Task: estimate the isotropic Eliashberg theory in r2SCAN result for tetragonal ErGa$_{6}$ (P4/nbm).
Answer: T$_{c}$ (isotropic Migdal–Eliashberg) 0.8 K

Q: What does Eliashberg theory (on r2SCAN's linear response, with PBEsol's spin-orbit correction) give for Pt3B2 (R-3c) (spin-orbit: if heavy)?
A: The T$_{c}$ (isotropic Migdal–Eliashberg) is 0.0 K, the anisotropic Eliashberg T$_{c}$ (r2SCAN, with any spin-orbit correction) is 0.0 K, the λ$_{ep}$ is 0.23, the Allen-Dynes logarithmic average frequency ω$_{ln}$ (r2SCAN, any SOC correction included) is 15.2 meV, the Sommerfeld coefficient γ (r2SCAN, SOC-corrected where applicable) is 1.92 mJ/(mol K²) and the r2SCAN λ⟨ω²⟩ with spin-orbit correction where applied is 193 meV².